BaPt3 [R-3m], compare: mixture by BEEF-vdW against the same mixture => BEEF-vdW energy relative to the mixture of competing phases 25 meV per atom
Co2HfGe [Fm-3m], compare: mixture by BEEF-vdW against the same mixture => BEEF-vdW energy relative to the mixture of competing phases 39 meV per atom
ZnGa₇Te₈ [#160], compare: mixture by BEEF-vdW against the same mixture => BEEF-vdW energy relative to the mixture of competing phases 44 meV per atom
Y₂PdAg [#225], compare: mixture by BEEF-vdW against the same mixture => BEEF-vdW energy relative to the mixture of competing phases 24 meV per atom
Ti₇N₈ [#225], compare: mixture by BEEF-vdW against the same mixture => BEEF-vdW energy relative to the mixture of competing phases 16 meV per atom